Computed values

(0001) kutnohorite CaMn(CO₃)₂ surface, half a layer of Mn termination above CO₃; r²SCAN+U; outer atoms move out from slab middle (Mn) -0.63 Å
(103) ZrNb₂C₂ surface (space group Immm), Nb termination above ZrC₂; r2SCAN meta-GGA; outer atoms move out from slab middle (Nb) -0.21 Å
(100) Heusler Co₂NbAl surface (space group Fm3̄m), half a layer of Co termination above NbAl; r2SCAN meta-GGA; outer atoms move out from slab middle (Co) -0.25 Å
(1̄12) Hf₃TiO₈ surface (space group P1̄), 2 O termination above 3 O; r2SCAN meta-GGA; outer atoms move out from slab middle (O) 0.08 Å
(110) Sc₄PdAg₃ surface (space group P4/mmm), Sc₄PdAg₃ termination above Sc₄PdAg₃; r2SCAN meta-GGA; outer atoms move out from slab middle (Sc) 0.00 Å; outer atoms move out from slab middle (Pd) -0.30 Å; outer atoms move out from slab middle (Ag) -0.17 Å
BaS2O7 (space group P-1), (101) surface, ending in O over O; r2SCAN meta-GGA; outer atoms move out from slab middle (O) -0.01 Å
(112) AgBiF₄ surface (space group I4₁/amd), F termination above F and AgBi; r2SCAN meta-GGA; outer atoms move out from slab middle (F) -0.13 Å
(102) SrZnO₂ surface (space group Pnma), SrO termination above Sr; r2SCAN meta-GGA; outer atoms move out from slab middle (Sr) -0.24 Å; outer atoms move out from slab middle (O) -0.12 Å
orthorhombic PtSi (space group Pnma), (011) surface, ending in Si over Pt; r2SCAN meta-GGA; outer atoms move out from slab middle (Si) -0.09 Å
Nb5Mn4P4 (space group I4/m), (100) surface, ending in half a plane of Nb over half a plane of P, half a plane of Nb and Nb; r2SCAN meta-GGA; outer atoms move out from slab middle (Nb) -0.30 Å
(010) La₆PtAg₅ surface (space group Cmmm), Ag termination above Ag and 2 La; r2SCAN meta-GGA; outer atoms move out from slab middle (Ag) -0.41 Å
(100) HfSn surface (space group P2₁3), HfSn termination above HfSn; r2SCAN meta-GGA; outer atoms move out from slab middle (Sn) 0.01 Å; outer atoms move out from slab middle (Hf) -0.35 Å
C2H3KS3 (space group P21/c), (101) surface, ending in H over H (out of CH), CH (out of KCHS), S, S, KS (out of KCHS), C (out of CH) and H; r²SCAN+rVV10; outer atoms move out from slab middle (H) -0.07 Å
(010) Sc₅WRu₆ surface (space group Cmmm), 2 Sc termination above 2 Ru; r2SCAN meta-GGA; outer atoms move out from slab middle (Sc) -0.01 Å
C8H12Li2N2O13 (space group P21/m), (100) surface, ending in 2 H over H2O4; r²SCAN+rVV10; outer atoms move out from slab middle (H) -0.97 Å
(001) MgMnGe surface (space group P4/nmm), Mg termination above Ge; r2SCAN meta-GGA; outer atoms move out from slab middle (Mg) -0.12 Å
(001) Ca₂Pt₂Ga surface (space group C2/c), half a layer of Ga termination above Ca; r2SCAN meta-GGA; outer atoms move out from slab middle (Ga) -0.18 Å
BaSm2CoO5 (space group Immm), (011) surface, ending in half a plane of Ba over O; r²SCAN+U; outer atoms move out from slab middle (Ba) -0.27 Å
(100) Hf₂Ga surface (space group I4/mcm), Hf termination above Ga; r2SCAN meta-GGA; outer atoms move out from slab middle (Hf) -0.28 Å
(101̄1) TaCr₂ surface (space group P6₃/mmc), half a layer of Cr termination above 2 Cr; r2SCAN meta-GGA; outer atoms move out from slab middle (Cr) -0.39 Å
(112̄) BaSi(PO₄)₂ surface (space group C2/m), O termination above O and 2 O; r2SCAN meta-GGA; outer atoms move out from slab middle (O) -0.09 Å
(011) Y₂Si₄CN₆ surface (space group P2₁/c), Y (out of YN) termination above N (out of YN) and SiC; r2SCAN meta-GGA; outer atoms move out from slab middle (Y) -0.30 Å
Li2Cu2TeO6 (space group C2/m), (001) surface, ending in half a plane of Li over 2 O, pattern: 2 of 2 that end so; r2SCAN meta-GGA; outer atoms move out from slab middle (Li) -0.39 Å
(110) wurtz-stannite Ag₂CdSiS₄ surface, Cd termination above S; r2SCAN meta-GGA; outer atoms move out from slab middle (Cd) -0.71 Å
SmZnSn (space group P63/mmc), (10-10) surface, ending in 0.5 Sm (out of 2 Sm) over Zn (out of ZnSn), Sn (out of ZnSn), 1.5 Sm (out of 2 Sm) and ZnSn; r2SCAN meta-GGA; outer atoms move out from slab middle (Sm) -0.27 Å
(001) RbSbBrF₃ surface (space group P1̄), Br termination above Sb; r2SCAN meta-GGA; outer atoms move out from slab middle (Br) -0.30 Å
(001) ZrSn₂ surface (space group Fddd), ZrSn₂ termination above ZrSn₂; r2SCAN meta-GGA; outer atoms move out from slab middle (Zr) -0.09 Å; outer atoms move out from slab middle (Sn) 0.16 Å
CaBi2O6 (space group P-31m), (11-21) surface, ending in half a plane of Bi over O; r2SCAN meta-GGA; outer atoms move out from slab middle (Bi) -0.52 Å
(211) CeMg surface (space group P4/mmm), CeMg termination above CeMg; r2SCAN meta-GGA; outer atoms move out from slab middle (Mg) -0.11 Å; outer atoms move out from slab middle (Ce) -0.14 Å
SrCaTe2 (space group R-3m), (21-34) surface, ending in SrCaTe2 over SrCaTe2; r²SCAN+rVV10; outer atoms move out from slab middle (Te) 0.07 Å; outer atoms move out from slab middle (Sr) -0.10 Å; outer atoms move out from slab middle (Ca) -0.28 Å
(110) fluorite-type NpH₂ surface, half a layer of NpH₂ termination above NpH₂; r2SCAN meta-GGA; outer atoms move out from slab middle (Np) -0.11 Å; outer atoms move out from slab middle (H) 0.09 Å
Y2AuAl6Si4 (space group R-3m), (10-14) surface, ending in Si over YAl2; r2SCAN meta-GGA; outer atoms move out from slab middle (Si) -0.05 Å